Computed values

a free-standing (100) film of 6 cation layers cut from antipolar orthorhombic (Pbca) HfO2, indexed on a 10.0 × 5.2 × 5.0 Å cell, at -3% biaxial strain, bare / one-shot HSE06 on r2SCAN+rVV10 orbitals and geometries (remark: this method missed its lab check; it may have no barrier to the lower form; only metastable; the k-mesh can miss a band edge) / bulk-referenced ionization potential (average of the two surfaces) 9.02 eV
free-standing (111) slab of polar orthorhombic (Pca21) ZrO$_{2}$ with 5 cation layers, polar c axis, 1×2 supercell, 1 OH⁻ adsorbed on the positive surface and as many H⁺ on the negative surface per 92 Å² cell / one-shot HSE06 on r2SCAN+rVV10 orbitals and geometries (remark: this method missed its lab check; sensitive to the arrangement of H; the k-mesh can miss a band edge) / IP (bulk VBM, P⁺ surface) 7.30 eV / bulk-based ionization potential (IP) of the negative polar face 8.04 eV
free-standing (100) slab of polar orthorhombic (Pca21) Hf$_{0.5}$Zr$_{0.5}$O$_{2}$ with 2 cation layers, polar axis: c, ordering: alternate Hf and Zr planes, adsorbate loading per face: 2 H$_{2}$O per 26 Å² / one-shot HSE06 on r2SCAN+rVV10 orbitals and geometries (remark: not checked against measurements; sensitive to the arrangement of H; the k-mesh can miss a band edge) / ionization energy at the positive polar face 7.05 eV / ionization potential of the negatively polarized surface 7.22 eV / electron affinity E$_{vac}$ − E$_{C}$ on the side with positive bound polarization charge 0.95 eV / electron affinity E$_{vac}$ − E$_{C}$ on the side with negative bound polarization charge 1.12 eV / calculated bandgap (counting any surface states) 6.10 eV